Calculated properties

formula; system; theory; remark; ⁶⁹Ga nuclear quadrupole coupling eQV_zz/h [MHz]; integrated spin magnetization in the atom's Voronoi volume [electrons]
gallium nitride GaN; manganese substituting for gallium next to a nitrogen interstitial, charge 0, spin 5/2, about C1 symmetry, nucleus: Ga with 4 N at 1.91 to 1.96 Å, 3.38 Å from the atom with the most spin; DD-PBE0 on HSE06 geometries; "a state with opposed spins is lower; not HSE06's ground state"; 33.2; 0.038